Simulation summary

1. gallium nitride, F_N-Sn_Ga, defect charge +1, near-Cs geometry, strictly C1: PBEsol at r2SCAN's lattice average F–Ga bond length over 2 bonds to the defect F 2.039 angstrom